Within PBEsol + Boltzmann transport with a constant mean free path, orthorhombic Ni1 Ta1 Te2 (Pmna, #53) (r2SCAN structure, axes c < b < a) (remark: not checked against measurements; without dispersion, so weakly bound layers or chains may lie too far apart) is found to have a transverse orbital magnetoresistance Δρ/ρ at Bλ = 100 T nm (averaged over three axes) of 2.9 %, a transverse orbital magnetoresistance Δρ/ρ at Bλ = 1000 T nm (averaged over three axes) of 63 %, an orbital Δρ∥/ρ0 averaged over three axes at Bℓ = 100 T·nm of 0.83 % and an orbital Δρ∥/ρ0 averaged over three axes at Bℓ = 1000 T·nm of 13 %.

Ni3Sn-type MoRh3 (r2SCAN structure) was studied in HSE06 + Boltzmann transport with a constant mean free path (remark: not checked against measurements), where its transverse orbital magnetoresistance Δρ/ρ at Bλ = 100 T nm (averaged over three axes) equals 1.2 %, its transverse orbital magnetoresistance Δρ/ρ at Bλ = 1000 T nm (averaged over three axes) equals 37 %, its orbital Δρ∥/ρ0 averaged over three axes at Bℓ = 100 T·nm equals 0.37 % and its orbital Δρ∥/ρ0 averaged over three axes at Bℓ = 1000 T·nm equals 7.0 %.